When In2 La3 Mg1 (P-3m1) is calculated with DFT-r2SCAN, the small-sphere absorption in water over the 400–700 nm range is 17 μm²/μm³ and the small-sphere absorption in water over the 700–1350 nm range is 4.3 μm²/μm³.
We ran DFT-r2SCAN on LaPt3Zn2 (P6/mmm) and found that its small-sphere absorption in water over the 400–700 nm range is 19 μm²/μm³ and its small-sphere absorption in water over the 700–1350 nm range is 4.4 μm²/μm³.